First-principles data

Co₃Rb₈O₈ (space group C2/m, #12) was studied in r2SCAN+U, where its cell volume per atom equals 24 Å^3/atom.
Within r2SCAN, BiAu₁₀Sr (space group Pmmm, #47) is found to have a ρλ product along the least favorable axis of 27.1 ×10⁻¹⁶ Ω m².